v2-sregTM gives a slab model of the (10-10) surface of Nb3Ti3GeSi2 (≈12-Å-thick layer with the outermost Si substituted by Pb, indices in the ordered crystal's lattice basis) a density of states within about 0.2 eV of the Fermi energy of 0.757 states/eV per atom.
vdW-DF-cx predicts that the (100) surface of Ti2Ni2Al [P4/mbm] (10.1 Å film) has a density of states within about 0.2 eV of the Fermi energy of 0.984 states/eV per atom.
r²SCAN predicts that the (110) facet of monoclinic In4CuAg2 [C2/m] (8.1 Å thick film) has a density of states within about 0.2 eV of the Fermi energy of 0.469 states/eV per atom.
PBEsol gives the (100) facet of tetragonal ordered Zr0.2Ti0.8 [I4/m] (13.1 Å thick film) a density of states within about 0.2 eV of the Fermi energy of 1.453 states/eV per atom.
HSE06 gives the (001) surface of BaMg2Au [Cmcm] (8.4 Å film) a density of states within about 0.2 eV of the Fermi energy of 0.483 states/eV per atom.
r2SCAN+rVV10 predicts that monoclinic BiSnAu2In [C2/m] has a density of states within about 0.2 eV of the Fermi energy of 0.396 states/eV per atom.
PBEsol gives the (100) facet of triclinic CuClI [P-1] (16.2 Å thick film) a density of states within about 0.2 eV of the Fermi energy of 0.875 states/eV per atom.
HISS predicts that the (001) facet of monoclinic CrNbTe5 [P2_1/m] (20.1 Å thick film) has a density of states within about 0.2 eV of the Fermi energy of 0.146 states/eV per atom, a spin polarisation of the electronic states near the Fermi level of 10.37 % and a maximum site-projected spin moment of 3.343 Bohr magnetons.
PBEsol gives the (001) facet of monoclinic Bi4Sn2In5 [P2/m] (11.0 Å thick film) (remark: doubtful) a density of states within about 0.2 eV of the Fermi energy of 0.478 states/eV per atom.
r²SCAN predicts that a (100) film of WPt2Ni (about 10 Å thick ({110} on the underlying tetragonal axes), with Pd for the outermost Ni) has a density of states within about 0.2 eV of the Fermi energy of 0.667 states/eV per atom.
PBEsol predicts that the (110) facet of tetragonal AlNbC [P4/nmm] (11.1 Å thick film) has a density of states within about 0.2 eV of the Fermi energy of 0.498 states/eV per atom.
r²SCAN predicts that the (110) surface of ScTiPd2 [P4/mmm] (8.9 Å film) has a density of states within about 0.2 eV of the Fermi energy of 0.873 states/eV per atom.